formula	case	theory	remark	⁶⁷Zn quadrupolar coupling constant C_Q [MHz]
low-density a-InGaZnO4 (ρ = 5.24 g/cm³)	Zn atom (bonded to 3 O at 1.85 to 1.91 Å), defect-free, melt-quenched sample 3	r2SCAN with semicore states	such values missed their lab check; a learned potential made the glass	55.1